Simulation summary

When SnGeSi2 (I-42d, No. 122) is calculated with r²SCAN+rVV10, the B0 is 75 GPa.
We ran r²SCAN on Na3Sc7Zr3S15 (Cm, No. 8) and found that its B0 is 52 GPa.
We ran r²SCAN on RhP2O6 (C2/c, No. 15) and found that its B0 is 45 GPa.
When K5PS (P63/mmc, No. 194) is calculated with r²SCAN+rVV10, the B0 is 18 GPa.